DFT results

RuNi in R3̄m / PBEsol / ρ_0λ along c 4.911 10⁻¹⁶ Ω m²
Al₃NiCu in P3m1, in the PtNiAl₃ lattice / PBE / ρ_0λ along c 19.21 10⁻¹⁶ Ω m²
Al₂Ru₃Cu in P3̄m1 / PBE / ρ_0λ along c 9.466 10⁻¹⁶ Ω m²
Cu₂CaSi₂ in I4/mmm / PBEsol / ρ_0λ along c 9.610 10⁻¹⁶ Ω m²
WMo3 in P4/mmm / PBEsol / ρ_0λ along c 6.849 10⁻¹⁶ Ω m²
BiAu in P4/mmm / PBEsol / ρ_0λ along c 8.966 10⁻¹⁶ Ω m²
rhombohedral Sb in R3̄m / PBE (remark: doubtful: the k-mesh, or the interpolation on it, may be too coarse) / ρ_0λ along c 96.35 10⁻¹⁶ Ω m²
TaC in P6̄2m, in the TaN lattice / PBE / ρ_0λ along c 9.467 10⁻¹⁶ Ω m²
L10 NiCu in P4/mmm / LDA (VWN) / ρ_0λ along c 8.803 10⁻¹⁶ Ω m²
Al₃N₂P in P3m1 / PBEsol (remark: doubtful) / ρ_0λ along c 50.79 10⁻¹⁶ Ω m²
NbTaHfN₃ in I4mm / PBEsol / ρ_0λ along c 13.72 10⁻¹⁶ Ω m²
L10 CuAu in P4/mmm, at 3 GPa / PBE / ρ_0λ along c 9.062 10⁻¹⁶ Ω m²